Calculated properties

[DFT-PBEsol] AgGeP2 (I-42d): formation energy per atom = 0.10 eV per atom
[HISS] Y3Ni2CuAl3 (P-62m): calculated E_g = 0.00 eV
[DFT-PBEsol] SnPbGe2Si8 (P1), under biaxial strain of +2.4% in the (010) plane: lowest optical phonon frequency at Γ (imaginary shown as negative) = 56.89 cm^-1
[DFT (LDA)] cesium rubidium tin oxide (CsRbSn2O3) (R-3m), (10-10) in-plane biaxial strain of -2.4%, no out-of-plane cell relaxation (remark: without LO-TO splitting): maximum zone-center phonon frequency (no LO-TO splitting) = 694 cm^-1
[DFT-PBEsol] Ba-Mg-In compound Ba2MgIn3 (Cm), pressurized to 1.5 GPa: V/N = 30.3 Å³/atom
[DFT-r2SCAN] tantalum tungsten nitride (TaWN2) (P31m): V/N = 11.1 Å³/atom
[DFT-HSE06] PbMg2ZnSeTe3 (Amm2): incompressibility = 42 GPa
[PET-MAD-S 1.6 (machine-learned potential)] Cd2ZnSe2Te (P3m1): V/N = 28.7 Å³/atom
[PET-MAD-S 1.6 (machine-learned potential)] Ti-Cu compound Ti3Cu (Pm-3n): formation energy per atom = -0.02 eV per atom
[DFT-PBEsol] Li5AgH4At2 (C222): harmonic mean of the directional hole effective masses = 0.396 m₀
[DFT-r2SCAN] CsAgMgTe2 (I-4m2), -1.5% uniaxial strain along [100]: E_strained − E_unstrained = 1.071 meV atom⁻¹, σ_uniaxial (tensile > 0) = -0.673 GPa
[MACE-MPA-0 (machine-learned potential)] ZrMoCN (P-6): formation energy per atom = -0.47 eV per atom
[GW (G0W0@r2SCAN)] zinc metasilicate (R3c): calculated min. direct gap = 6.397 eV
[DFT-PBEsol] vanadium ruthenium silicide (VRu2Si) (P4/mmm): lowest optical phonon frequency at Γ (imaginary shown as negative) = 147.2 cm^-1
[DFT-r2SCAN] Lu-Pd-Ag compound LuPd2Ag (C2/m): V/N = 17.2 Å³/atom
[DFT-HSE06] Mn-Fe-Al compound MnFe2Al3 (P4/mmm) (remark: doubtful: it relaxed to a cell whose proportions differ from the given one's by over 8%): formation energy per atom = -0.08 eV per atom